DFT results

orthorhombic ZrNbCN (Pmma); DFT (PBEsol); E_form -1.17 eV per atom